Calculated properties

When Hf3S5 (space group R-3m) is calculated with r2SCAN+rVV10, the net magnetization is 0.00 μB per atom.
We ran HSE on BaLa2Re4O12 (space group Pm) and found that its net magnetization is 0.00 μB per atom.
We ran HSE on monoclinic B2SO6 (space group C2) and found that its net magnetization is 0.00 μB per atom.
When tetragonal Ba2Ge (space group P4/nmm) is calculated with r²SCAN, the net magnetization is 0.00 μB per atom.
We ran r2SCAN+rVV10 on rhombohedral BaCl2 (space group R-3m) and found that its net magnetization is 0.00 μB per atom.
When monoclinic NiSc2Se5 (space group Cm) is calculated with r2SCAN+rVV10 (remark: the magnetic order is undecided), the net magnetization is 0.04 μB per atom.
We ran r²SCAN on tetragonal Ti6IrCu (space group P-4m2) (remark: the magnetic order is undecided) and found that its net magnetization is 0.00 μB per atom.
When hexagonal U2Ir3Si (space group P6_3/mmc) is calculated with r²SCAN (remark: the magnetic order is undecided), the net magnetization is 0.00 μB per atom.